{"compound": "KLi2BO3", "space_group": "Pnma", "system": "(011) surface, outermost layer Li, subsurface K", "method": "r²SCAN", "tensile surface stress averaged over directions [N/m]": 0.0}
{"compound": "Mg5Pt4Au intermetallic", "space_group": "P4/mmm", "system": "(101) surface, outermost layer MgPt, subsurface MgPt and MgAu", "method": "r²SCAN", "tensile surface stress averaged over directions [N/m]": 1.0}
{"compound": "NiTi2O5", "space_group": "Cmcm", "system": "(100) surface, ending in NiTi2O5 over NiTi2O5", "method": "r²SCAN+U", "tensile surface stress averaged over directions [N/m]": 1.8}
{"compound": "face-centered tetragonal In", "system": "(110) surface, outermost layer In, subsurface In", "method": "r²SCAN", "tensile surface stress averaged over directions [N/m]": 0.9}
{"compound": "SrZn2P2", "space_group": "P-3m1", "system": "(10-12) surface, ending in P over Zn", "method": "r²SCAN", "tensile surface stress averaged over directions [N/m]": 0.3}
{"compound": "Sc5Te4", "space_group": "I4/m", "system": "(100) surface, ending in Te over Sc", "method": "r²SCAN+rVV10", "tensile surface stress averaged over directions [N/m]": 0.4}
{"compound": "K3Os(SO2)(CN)4·H2O", "space_group": "P-1", "system": "(010) surface, outermost layer H, subsurface OH (out of ONH), N (out of ONH) and KC", "method": "r²SCAN+rVV10", "tensile surface stress averaged over directions [N/m]": 0.2}
{"compound": "Sc3Pt2Ga4", "space_group": "C2/m", "system": "(31-3) surface, ending in Sc3Pt2Ga4 over Sc3Pt2Ga4", "method": "r²SCAN", "tensile surface stress averaged over directions [N/m]": 1.8}